{"compound": "Sr₇Ag₈CrAs₈O₃₂", "space_group": "P1", "method": "DFT-HSE06", "calculated band gap E_g [eV]": 2.19}
{"compound": "Tm₂BaTe₄", "space_group": "Pnma", "method": "DFT-HSE06", "remark": "4f levels left out", "calculated band gap E_g [eV]": 1.41}
{"compound": "NbInSrBaO₆", "space_group": "F4̄3m", "method": "DFT-HSE06", "calculated band gap E_g [eV]": 5.18}
{"compound": "kesterite ZnAg₂SiSe₄", "method": "DFT-HSE06", "calculated band gap E_g [eV]": 1.98}